## gaseous B(CH2Ph)Cl2, name: (benzyl)dichloroborane
G0W0@ωB97X-D3(BJ)//ωB97X-D3(BJ) results
remark: not checked against measurements
BE of occupied level 17 (levels counted from the highest, degeneracies grouped): 22.2 eV
BE of occupied level 18 (levels counted from the highest, degeneracies grouped): 23.6 eV
BE of occupied level 19 (levels counted from the highest, degeneracies grouped): 24.4 eV
BE of occupied level 20 (levels counted from the highest, degeneracies grouped): 25.3 eV
BE of occupied level 21 (levels counted from the highest, degeneracies grouped): 26.3 eV
BE of occupied level 22 (levels counted from the highest, degeneracies grouped): 26.6 eV